Task: estimate the DFT-r2SCAN result for TiNbCu4Al2 (space group P4/mmm, No. 123) (2/2 superlattice).
Answer: density ρ 6.809 g/cm³, average nearest-neighbor distance 2.577 Å, unit-cell edge length a 2.842 Å, lattice parameter c 27.10 Å, average distance d_avg from Ti to the 12 nearest atoms 2.752 Å and average distance d_avg from Nb to the 12 nearest atoms 2.794 Å

Q: What does DFT-r2SCAN give for SrYLuH8 (space group Pmm2, No. 25) (2/2 superlattice)?
A: The density ρ is 3.822 g/cm³, the average nearest-neighbor distance is 2.209 Å, the unit-cell edge length a is 5.183 Å, the cell length b is 5.814 Å, the lattice parameter c is 10.37 Å and the average distance d_avg from Y to the 8 nearest atoms is 2.222 Å.

Q: What does r2SCAN+D3(BJ) give for ordered Zr0.5Ti0.5S2 (space group P2/m, No. 10)?
A: The density ρ is 3.549 g/cm³, the average nearest-neighbor distance is 2.457 Å, the unit-cell edge length a is 5.752 Å, the cell length b is 3.543 Å, the lattice parameter c is 6.138 Å and the cell angle beta (conventional cell) is 90.10 °.

Q: What does DFT-r2SCAN give for LaVN2 (space group P4/mmm, No. 123)?
A: The density ρ is 6.635 g/cm³, the average nearest-neighbor distance is 2.134 Å, the unit-cell edge length a is 3.931 Å, the lattice parameter c is 3.528 Å and the average distance d_avg from V to the 4 nearest atoms is 1.965 Å.

Q: What does DFT-PBEsol give for AlGaSnBi2 (space group P4/nmm) (1 + 1 superlattice)?
A: The density ρ is 8.209 g/cm³, the average nearest-neighbor distance is 2.992 Å, the unit-cell edge length a is 3.884 Å, the lattice parameter c is 16.99 Å, the average distance d_avg from Ga to the 4 nearest atoms is 2.746 Å and the average distance d_avg from Al to the 4 nearest atoms is 2.746 Å.

Task: estimate the DFT-r2SCAN result for CdZn2Sb2 (space group P-3m1).
Answer: density ρ 6.705 g/cm³, average nearest-neighbor distance 2.796 Å, unit-cell edge length a 4.318 Å, lattice parameter c 7.464 Å and average distance d_avg from Sb to the 7 nearest atoms 2.880 Å

Q: What does DFT-r2SCAN give for Ba2Cu2BiAs (space group P-6m2, No. 187) (1/1 superlattice)?
A: The density ρ is 6.760 g/cm³, the average nearest-neighbor distance is 2.897 Å, the unit-cell edge length a is 4.543 Å, the lattice parameter c is 9.422 Å, the average distance d_avg from Bi to the 3 nearest atoms is 2.623 Å and the average distance d_avg from As to the 3 nearest atoms is 2.623 Å.

Task: estimate the DFT-r2SCAN result for scheelite-type CaMoO4 (space group I4_1/a, No. 88).
Answer: density ρ 4.253 g/cm³, average nearest-neighbor distance 1.891 Å, unit-cell edge length a 5.236 Å, lattice parameter c 11.39 Å and average distance d_avg from Ca to the 8 nearest atoms 2.458 Å
As measured, CaMoO4 (I41/a) has a density of 4255 kg/m³ (tetragonal 4/m, single crystal) and a = 5.226, c = 11.43 Å (scheelite, 298 K, X-ray diffraction).

Task: estimate the DFT-PBEsol result for FeNi4Pt (space group Amm2, No. 38).
Answer: density ρ 11.81 g/cm³, average nearest-neighbor distance 2.469 Å, unit-cell edge length a 3.581 Å, cell length b 3.580 Å, lattice parameter c 10.65 Å and average distance d_avg from Ni to the 12 nearest atoms 2.523 Å

Q: What does DFT-r2SCAN give for Cu3Ni3C2 (space group R-3, No. 148) (2/2 superlattice)?
A: The density ρ is 7.901 g/cm³, the average nearest-neighbor distance is 1.879 Å, the unit-cell edge length a is 4.663 Å, the lattice parameter c is 26.17 Å, the average distance d_avg from Ni to the 2 nearest atoms is 1.852 Å and the average distance d_avg from Cu to the 2 nearest atoms is 1.967 Å.

Q: What does r2SCAN+D3(BJ) give for NbMoSe4 (space group R3m, No. 160) (4/4 superlattice)?
A: The density ρ is 6.617 g/cm³, the average nearest-neighbor distance is 2.561 Å, the unit-cell edge length a is 3.381 Å, the lattice parameter c is 153.5 Å, the average distance d_avg from Mo to the 6 nearest atoms is 2.543 Å and the average distance d_avg from Nb to the 6 nearest atoms is 2.580 Å.

Q: What does DFT-PBEsol give for CeSeBr (space group P4/nmm)?
A: The density ρ is 6.547 g/cm³, the average nearest-neighbor distance is 2.954 Å, the unit-cell edge length a is 4.401 Å, the lattice parameter c is 7.831 Å and the average distance d_avg from Br to the 8 nearest atoms is 3.090 Å.

Q: What does DFT-r2SCAN give for ScInO3 (space group R3c, No. 161)?
A: The density ρ is 5.601 g/cm³, the average nearest-neighbor distance is 2.084 Å, the unit-cell edge length a is 5.425 Å, the lattice parameter c is 14.50 Å and the average distance d_avg from Sc to the 3 nearest atoms is 2.072 Å.

Task: estimate the r2SCAN+D3(BJ) result for TaSeS (space group R3m, No. 160) (1/1 superlattice).
Answer: density ρ 7.816 g/cm³, average nearest-neighbor distance 2.508 Å, unit-cell edge length a 3.385 Å, lattice parameter c 18.75 Å, average distance d_avg from Se to the 3 nearest atoms 2.596 Å and average distance d_avg from S to the 3 nearest atoms 2.463 Å

Task: estimate the DFT-PBEsol result for KAgBr2 (space group P4/mmm, No. 123) (1/1 superlattice).
Answer: density ρ 4.554 g/cm³, average nearest-neighbor distance 3.026 Å, unit-cell edge length a 4.299 Å, lattice parameter c 6.053 Å, average distance d_avg from K to the 6 nearest atoms 3.035 Å and average distance d_avg from Ag to the 6 nearest atoms 3.035 Å

Task: estimate the DFT-r2SCAN result for Ba4Sr6PdPt (space group Pmmn, No. 59) (2/2 superlattice).
Answer: density ρ 3.740 g/cm³, average nearest-neighbor distance 3.488 Å, unit-cell edge length a 4.503 Å, cell length b 6.019 Å, lattice parameter c 45.11 Å and average distance d_avg from Pd to the 6 nearest atoms 3.038 Å